Simulation summary

Calculations on a Zn atom (bonded to 4 O; 3.48 Å from the defect) (the lower in shift of 2 such) at an O vacancy with one H 2.8 Å away (charge -1; as H on metal; the missing O was bonded to 1 Ga and 2 Zn; the metals nearest to the vacant site are Zn at 1.5 Å, Ga at 1.6 Å, Zn at 1.9 Å, Zn at 3.2 Å and Zn at 3.5 Å) in amorphous Ga-Zn oxide (Ga:Zn = 1:5) with r2SCAN (remark: not checked against measurements; a learned potential made the glass; metals trap two of the electrons, and in HSE06 such forms are almost never as stable as charge +1; without the cell's charged background, about 0.2 eV higher per unit of positive charge; with the core hole its sign may differ) yield a Zn 1s XPS binding energy shift (initial-state approximation) referenced to the mean of all Zn sites in the defect-free film of -0.38 eV and an initial-state Zn 1s core-level binding energy shift relative to the same atom in the defect-free structure of -0.11 eV.